gaseous TiCp2H2
functional: PBE0-D3(BJ)
shortest Ti-C distance, centre to ligand: 2.314 Å
longest Ti–C coordination distance at the Ti center: 2.372 Å
Ti-H bond length (central atom to ligand): 1.701 Å
intrinsic atomic orbital charge on the central Ti: 1.04 e
Bader partial charge on the Ti centre: 1.73 e

gaseous TiCp(NH2), name: amido(cyclopentadienyl)titanium
functional: ωB97X-D3(BJ)
minimum center–ligand bond length r(Ti–C): 2.326 Å
longest Ti–C distance from the central atom to a ligand: 2.395 Å
internuclear separation R(Ti–N): 1.963 Å
cyclopentadienyl–titanium–nitrogen angle: 176 degrees

gaseous Ti(C5Me5)Br3
functional: PBE0-D3(BJ)
shortest Ti-C distance, centre to ligand: 2.338 Å
longest Ti–C coordination distance at the Ti center: 2.355 Å
Ti-Br bond length (central atom to ligand): 2.378 Å
intrinsic atomic orbital charge on the central Ti: 1.10 e
Bader partial charge on the Ti centre: 1.86 e

gaseous TiCp2Cl2⁺, doublet, cation of: dichlorobis(cyclopentadienyl)titanium
functional: ωB97X-D3(BJ)
minimum center–ligand bond length r(Ti–C): 2.370 Å
longest Ti–C distance from the central atom to a ligand: 2.419 Å
Ti(center)–Cl(ligand) distance: 2.229 Å
Cl-Ti-Cl bond angle: 96 degrees
minimum Cl–Ti–Cp angle: 108 degrees
widest Cl-Ti-Cp bond angle: 109 degrees